formula & space group & theory & remark & result \\
\hline
Rb$_{3}$Nd$_{2}$DySe$_{6}$ & C2/m, #12 & r2SCAN+rVV10 & 4f levels left out & calculated least direct gap 2.58 eV \\
Ca$_{2}$Zn$_{3}$GaAl$_{4}$ & P-4m2, #115 & DFT-r2SCAN & - & resistivity times mean free path along worst axis 21.5 ×10⁻¹⁶ Ω m² \\